First-principles data

| Crystal | Space group | Case | experimental value | Method | Remark | Result |
|---|---|---|---|---|---|---|
| Gd4Mn3Ga8Sn8 | P4/mmm | - | - | PBE+U | - | largest spin moment on one atom 6.950 μB |
| Cu2Co3Ni3 | P-4m2 | - | - | GGA-PBEsol | - | volume 10.6 Å³/atom |
| SnPb2Ge3 | I-4m2 | - | - | TPSS | - | density of states within about 0.2 eV of the Fermi level 0.143 states/eV per atom |
| zinc-blende InAs | F-43m | - | Vickers hardness 3.3 GPa (sphalerite), longitudinal speed of sound 4.35 km/s, transverse speed of sound 2.35 km/s, Debye temperature 249 K (sphalerite) | GFN1-xTB (tight binding) | - | Vickers hardness (empirical estimate) 2.093 GPa; longitudinal speed of sound in a polycrystal 3.549 km/s; transverse speed of sound in a polycrystal 1.574 km/s; elastic Debye temperature 173.8 K |
| CsCl-type RbI | Pm-3m | - | RbI (phase not stated): electron mass 0.72 m_e (polaron mass, at 5 K or lower, cyclotron resonance) | GGA-PBE | - | mean electron effective mass 0.29 m_e |
| cubic CsPbCl3 | Pm-3m | +1.6% biaxial strain parallel to (001), zero out-of-plane strain | - | GGA-PBE | - | mean distance to the nearest neighbour 3.125 Å; shortest distance from Cs to its first shell of neighbours 4.081 Å; longest distance from Cs to its first shell of neighbours 4.113 Å |
| CoN2 | P-3m1 | - | - | rev-vdW-DF2 | - | density of states within about 0.2 eV of the Fermi level 0.861 states/eV per atom; mean Fermi velocity 3.195 10⁵ m/s |
| FeNi3B2 | Fmm2 | - | - | LDA | doubtful: it includes the strain energy of another functional's geometry | formation energy -0.28 eV/atom |
| TaWCN | Cm | - | - | rVV10 | - | calculated band gap 0.00 eV |
| TiZrTe4 | P2/m | uniaxial strain ∥ [010]: +2.4% | - | rev-vdW-DF2 | - | density of states within about 0.2 eV of the Fermi level 0.388 states/eV per atom; energy relative to the unstrained cell 3.067 meV/atom; uniaxial stress, positive in tension 1.462 GPa |
| Hf3SiSe8 | C2/m | - | - | PET-MAD-S 1.6 (machine-learned potential) | - | bulk modulus 63 GPa |
| Cd2TiSnO6 | R3 | +2% biaxial strain parallel to (0001), zero out-of-plane strain | - | r²SCAN | - | energy relative to the unstrained cell 12.70 meV/atom; mean in-plane stress, positive in tension 8.027 GPa |
| Ga3Al2PAs4 | R3m | -2% uniaxial strain along [0001] | - | MACE-MPA-0+D3(BJ) (machine-learned potential) | - | energy relative to the unstrained cell 3.515 meV/atom; uniaxial stress, positive in tension -2.510 GPa |
| TiTa2W3 | P2/m | (100) in-plane biaxial strain of +1.2% | - | LDA | - | density of states within about 0.2 eV of the Fermi level 1.032 states/eV per atom |
| PbSiC2 | P-4m2 | - | - | r2SCAN+rVV10 | - | formation energy 0.68 eV/atom |
| Ta2NbVO10 | Pm | (100) in-plane biaxial strain of +2% | - | r²SCAN | - | hole mass (harmonic mean over directions) 2.628 m_e; mean in-plane stress, positive in tension 8.311 GPa |
| Mg3ZnO4 | P-3m1 | P-3m1 atomic arrangement with 50% mixed pairs | - | SevenNet-l3i5+D3(BJ) (machine-learned potential) | - | energy relative to the P-6m2 order -0.144 meV/atom |
| Sn3SeTe2 | P-3m1 | -1.5% biaxial strain in the (0001) plane | - | WC | - | calculated band gap 0.00 eV |
| InScAl2O6 | P21/c | - | - | PBEsol0 | - | calculated smallest direct gap 4.121 eV |
| AgCu3O2 | R-3m | - | - | PBE+D3(BJ) | - | mean electron effective mass 1.13 m_e |
| InGaAlN3 | Cm | uniaxial strain ∥ [100]: +3% | - | GGA-PBE | - | calculated band gap 1.01 eV |
| GeSi5N8 | Pm | uniaxial strain ∥ [010]: +3%, transverse dimensions constant | - | GGA-PBE | - | hole mass (harmonic mean over directions) 1.052 m_e; uniaxial stress, positive in tension 13.72 GPa |
| Pb6S5Se | P-3m1 | - | - | GGA-PBEsol | - | lattice constant a 4.195 Å; lattice constant c 20.57 Å; density 7.851 g/cm³; mean distance to the nearest neighbour 2.960 Å |
| CsCl-type CsBr | Pm-3m | - | bulk modulus 15.93 GPa (CsCl structure, 293 K, adiabatic, ultrasonic pulse) | PET-MAD-S 1.6 (machine-learned potential) | - | bulk modulus 14 GPa |